DFT results

According to scalar-relativistic CCSD(T), an isolated pair of neutral P and Fe atoms (lowest electronic state found, relative to the separate atoms) (remark: not checked against measurements) has a pair potential V(r) at r = 0.5 Å of 785.2 eV, a pair potential V(r) at r = 0.6 Å of 455.6 eV, a pair potential V(r) at r = 0.7 Å of 272.6 eV, a pair potential V(r) at r = 0.8 Å of 158.8 eV, a pair potential V(r) at r = 0.9 Å of 93.25 eV and a pair potential V(r) at r = 1 Å of 56.30 eV. At the scalar-relativistic PBE0 level, the vanadium–strontium neutral-atom pair in isolation (ΔE = E_pair − ΣE_atom, lowest electronic state identified) (remark: not checked against measurements) shows a pair potential V(r) at r = 0.25 Å of 9169.5 eV, a pair potential V(r) at r = 0.3 Å of 6050.2 eV, a pair potential V(r) at r = 0.35 Å of 4140.3 eV, a pair potential V(r) at r = 0.4 Å of 2836.1 eV, a pair potential V(r) at r = 0.45 Å of 2015.0 eV and a pair potential V(r) at r = 0.5 Å of 1481.9 eV. At the scalar-relativistic MP2 level, the fluorine–indium neutral-atom pair in isolation (ΔE = E_pair − ΣE_atom, lowest electronic state identified) (remark: not checked against measurements) shows a pair potential V(r) at r = 0.2 Å of 8200.9 eV, a pair potential V(r) at r = 0.25 Å of 5051.1 eV, a pair potential V(r) at r = 0.3 Å of 3308.4 eV, a pair potential V(r) at r = 0.35 Å of 2292.3 eV, a pair potential V(r) at r = 0.4 Å of 1652.6 eV and a pair potential V(r) at r = 0.45 Å of 1206.8 eV. At the scalar-relativistic LDA level, an isolated pair of neutral In and Xe atoms (lowest electronic state found, relative to the separate atoms) (remark: not checked against measurements) shows a pair potential V(r) at r = 1.4 Å of 60.46 eV, a pair potential V(r) at r = 1.5 Å of 42.20 eV, a pair potential V(r) at r = 1.6 Å of 29.68 eV, a pair potential V(r) at r = 1.8 Å of 14.80 eV, a pair potential V(r) at r = 2 Å of 7.361 eV and a pair potential V(r) at r = 2.2 Å of 3.585 eV. According to scalar-relativistic Hartree-Fock, an isolated pair of neutral N and Tl atoms (lowest electronic state found, relative to the separate atoms) (remark: not checked against measurements) has a pair potential V(r) at r = 0.5 Å of 905.6 eV, a pair potential V(r) at r = 0.6 Å of 504.9 eV and a pair potential V(r) at r = 0.7 Å of 291.7 eV. At the scalar-relativistic MP2 level, the carbon–yttrium neutral-atom pair in isolation (ΔE = E_pair − ΣE_atom, lowest electronic state identified) (remark: not checked against measurements) shows a pair potential V(r) at r = 0.4 Å of 968.6 eV, a pair potential V(r) at r = 0.45 Å of 701.4 eV, a pair potential V(r) at r = 0.5 Å of 520.9 eV, a pair potential V(r) at r = 0.6 Å of 304.5 eV, a pair potential V(r) at r = 0.7 Å of 183.6 eV and a pair potential V(r) at r = 0.8 Å of 109.7 eV. According to scalar-relativistic r2SCAN, an isolated pair of neutral Mo and Rh atoms (lowest electronic state found, relative to the separate atoms) (remark: not checked against measurements) has a pair potential V(r) at r = 0.3 Å of 11118.9 eV, a pair potential V(r) at r = 0.35 Å of 7624.8 eV, a pair potential V(r) at r = 0.4 Å of 5312.1 eV, a pair potential V(r) at r = 0.45 Å of 3741.8 eV, a pair potential V(r) at r = 0.5 Å of 2724.1 eV and a pair potential V(r) at r = 0.6 Å of 1550.2 eV. According to scalar-relativistic CCSD(T), an isolated pair of neutral Mn and Au atoms (lowest electronic state found, relative to the separate atoms) (remark: not checked against measurements) has a pair potential V(r) at r = 2.2 Å of -1.438 eV. At the scalar-relativistic CCSD(T) level, the lutetium–osmium neutral-atom pair in isolation (ΔE = E_pair − ΣE_atom, lowest electronic state identified) (remark: not checked against measurements; lacks spin-orbit coupling, which matters here; less sure, as one determinant describes the pair poorly) shows a pair potential V(r) at r = 1.8 Å of 0.721 eV. At the scalar-relativistic r2SCAN level, a pair of neutral Cs atoms in vacuum (ΔE = E_pair − ΣE_atom, lowest electronic state identified) (remark: not checked against measurements) shows a pair potential V(r) at r = 0.35 Å of 10642.8 eV, a pair potential V(r) at r = 0.4 Å of 7373.2 eV, a pair potential V(r) at r = 0.45 Å of 5277.4 eV, a pair potential V(r) at r = 0.5 Å of 3842.0 eV, a pair potential V(r) at r = 0.6 Å of 2113.4 eV and a pair potential V(r) at r = 0.7 Å of 1291.7 eV. According to scalar-relativistic Hartree-Fock, an isolated pair of neutral Rb and Y atoms (lowest electronic state found, relative to the separate atoms) (remark: not checked against measurements) has a pair potential V(r) at r = 1.3 Å of 72.41 eV, a pair potential V(r) at r = 1.4 Å of 51.82 eV, a pair potential V(r) at r = 1.5 Å of 37.53 eV, a pair potential V(r) at r = 1.6 Å of 27.44 eV, a pair potential V(r) at r = 1.8 Å of 15.12 eV and a pair potential V(r) at r = 2 Å of 8.488 eV. At the scalar-relativistic CCSD(T) level, an isolated pair of neutral C and Ta atoms (lowest electronic state found, relative to the separate atoms) (remark: not checked against measurements; lacks spin-orbit coupling, which matters here) shows a pair potential V(r) at r = 1.4 Å of -1.184 eV and a pair potential V(r) at r = 1.5 Å of -3.511 eV. At the scalar-relativistic MP2 level, the iron–rhenium neutral-atom pair in isolation (ΔE = E_pair − ΣE_atom, lowest electronic state identified) (remark: not checked against measurements; lacks spin-orbit coupling, which matters here) shows a pair potential V(r) at r = 1 Å of 129.3 eV, a pair potential V(r) at r = 1.1 Å of 74.32 eV, a pair potential V(r) at r = 1.2 Å of 40.99 eV and a pair potential V(r) at r = 2 Å of 1.504 eV. At the scalar-relativistic Hartree-Fock level, the rubidium–cesium neutral-atom pair in isolation (ΔE = E_pair − ΣE_atom, lowest electronic state identified) (remark: not checked against measurements) shows a pair potential V(r) at r = 1.4 Å of 76.52 eV, a pair potential V(r) at r = 1.5 Å of 57.23 eV, a pair potential V(r) at r = 1.6 Å of 42.69 eV, a pair potential V(r) at r = 1.8 Å of 24.01 eV, a pair potential V(r) at r = 2 Å of 13.80 eV and a pair potential V(r) at r = 2.2 Å of 8.077 eV. According to scalar-relativistic PBE0, the technetium–mercury neutral-atom pair in isolation (ΔE = E_pair − ΣE_atom, lowest electronic state identified) (remark: not checked against measurements) has a pair potential V(r) at r = 0.9 Å of 440.8 eV, a pair potential V(r) at r = 1 Å of 273.2 eV, a pair potential V(r) at r = 1.1 Å of 173.8 eV, a pair potential V(r) at r = 1.2 Å of 113.1 eV, a pair potential V(r) at r = 1.3 Å of 75.03 eV and a pair potential V(r) at r = 1.4 Å of 50.52 eV. According to scalar-relativistic Hartree-Fock, the phosphorus–gold neutral-atom pair in isolation (ΔE = E_pair − ΣE_atom, lowest electronic state identified) (remark: not checked against measurements) has a pair potential V(r) at r = 0.6 Å of 939.7 eV, a pair potential V(r) at r = 0.7 Å of 560.9 eV, a pair potential V(r) at r = 0.8 Å of 347.5 eV, a pair potential V(r) at r = 0.9 Å of 214.8 eV, a pair potential V(r) at r = 1 Å of 133.3 eV and a pair potential V(r) at r = 1.1 Å of 83.22 eV.